Computed values

At the r²SCAN+rVV10 level, CH3N3O2S (space group No. 2) (+3% uniaxial strain along [001], other dimensions held) shows a hole conductivity effective mass (directional harmonic mean) of 5.309 m0, an E_strain of 0.584 meV atom⁻¹ and a stress along the uniaxial loading direction (positive for tension) of 0.512 GPa.

According to PBEsol, monoclinic CaGe2O5 has a hole conductivity effective mass (directional harmonic mean) of 2.582 m0 and a median optical transition energy E_med of 9.475 eV.